Computed values

1. tetragonal BaTiO3(110) with a tetragonal AgGaSe2(110) overlayer: r2SCAN+rVV10 with HSE06 band edges valence band offset (AgGaSe2 relative to BaTiO3) 2.73 eV, conduction band offset (AgGaSe2 relative to BaTiO3) 0.831 eV
2. orthorhombic BaB2Se6(001) with an orthorhombic Sr2Nb2O7(010) overlayer: r2SCAN+rVV10 with HSE06 band edges valence band offset (Sr2Nb2O7 relative to BaB2Se6) -1.69 eV, conduction band offset (Sr2Nb2O7 relative to BaB2Se6) -0.229 eV
3. orthorhombic Na2PtO2(010) with a cubic NaF(100) overlayer: r2SCAN+rVV10 with HSE06 band edges valence band offset (NaF relative to Na2PtO2) -4.74 eV, conduction band offset (NaF relative to Na2PtO2) 0.912 eV
4. trigonal SiO2(10-11) with an orthorhombic inverse perovskite Sr3SiO(010) overlayer, fit 3: r2SCAN+rVV10 with HSE06 band edges valence band offset (Sr3SiO relative to SiO2) 5.86 eV, conduction band offset (Sr3SiO relative to SiO2) -1.32 eV
5. P63/mmc InSe(0001) on P4/nmm LaSF(001): r2SCAN+rVV10 with HSE06 band edges valence band offset (InSe relative to LaSF) 1.18 eV, conduction band offset (InSe relative to LaSF) -0.0542 eV
6. tetragonal AgTcO4(001) with an orthorhombic GeSe(001) overlayer: r2SCAN+rVV10 with HSE06 band edges valence band offset (GeSe relative to AgTcO4) 2.22 eV, conduction band offset (GeSe relative to AgTcO4) 1.03 eV
7. γ-KNO3(11-20) with a trigonal GaPO4(0001) overlayer: r2SCAN+rVV10 with HSE06 band edges valence band offset (GaPO4 relative to KNO3) -0.443 eV, conduction band offset (GaPO4 relative to KNO3) 1.22 eV
8. I-4 Cu2ZnGeTe4(001) on F-43m InP(100): r2SCAN+rVV10 with HSE06 band edges valence band offset (Cu2ZnGeTe4 relative to InP) 0.705 eV, conduction band offset (Cu2ZnGeTe4 relative to InP) -0.287 eV